Formula  Case  Functional  Result
Fe(C3H4N2)(H2O)5²⁺ (aq)  octahedral, quintet, ligand bound by 1 ring N, protonated at ring N; ligand, in any protonation state: imidazole  ωB97M-V/SMD//B3LYP-D4 with no outer waters  Fe-N(ring) bond order (Wiberg) 0.24; Fe–OH2 Wiberg bond index 0.15
[Fe(C3H4N2)(H2O)5]3+ cation in aqueous media  octahedral, sextet, ligand bound by 1 ring N, protonated at ring N; ligand, in any protonation state: imidazole  ωB97M-V/SMD//B3LYP-D4 with no outer waters  Fe-N(ring) bond order (Wiberg) 0.36; Fe–O_w Wiberg bond index (min) 0.22; maximum Fe–OH₂ Wiberg bond index 0.26
[Fe(C2H3N3)2(H2O)4]3+ cation in aqueous media  octahedral, sextet, ligand bound by 2 ring N, protonated at ring N ×2; ligand, in any protonation state: 1,2,4-triazole  ωB97M-V/SMD//B3LYP-D4 with no outer waters  Fe-N(ring) bond order (Wiberg) 0.28; Fe–O_w Wiberg bond index (min) 0.25; maximum Fe–OH₂ Wiberg bond index 0.26